Computed values

| Compound | Space group | Case | Method | Remark | Result |
|---|---|---|---|---|---|
| Ca3Pt2Au(100) surface | Cmmm | 7.4 Å film | PBEsol | - | work function 3.12 eV |
| WPd4 | R-3m | - | HSE06 | - | calculated band gap 0.00 eV |
| Mo7WN8 | C2/m | - | PBEsol | - | density of states within about 0.4 eV of the Fermi level 0.391 states/eV per atom; highest zone-centre vibration of the computed cell 615.6 cm⁻¹; energy of mixing from MoN and WN in the P63/mmc structure 5.793 meV/atom |
| Hf6N5 | C2/m | - | HSE06 | - | density of states within about 0.4 eV of the Fermi level 0.291 states/eV per atom |
| scheelite SrWO4 | I41/a | (101) surface, 9.8 Å film | r2SCAN+SOC | - | ionization potential 6.15 eV |
| VNiGe | P21/m | (010) surface, 4.0 Å film | LDA | doubtful: it includes the strain energy of another functional's geometry | surface energy 2.25 J/m² |
| Cd5ZnS2Se4 | P31m | - | PBEsol | without LO-TO splitting | highest zone-center phonon frequency 282 cm⁻¹ |
| Fe3PbGe2 | P6/mmm | - | PET-OMat-S (machine-learned potential) | - | bulk modulus 111 GPa |
| AgBO2 | C2/m | neutral vacancy on the O sublattice (V_O) (site 1 of 2), 32-atom cell, from the pure elements | PBEsol | - | formation energy 4.78 eV |
| Ca6Ge2O | P21/c | neutral vacancy on the Ca sublattice (V_Ca) (site 2 of 3), 36-atom cell, from the pure elements | vdW-DF3-opt2 | doubtful: it includes the strain energy of another functional's geometry | formation energy 1.57 eV |
| Al3PAs2 | P63mc | (10-10) surface, 6.9 Å film | vdW-DF-cx | - | calculated smallest direct gap 1.802 eV |
| Ca2Cu2Ga | C2/c | - | SevenNet-0 (machine-learned potential) | - | formation energy -0.29 eV per atom |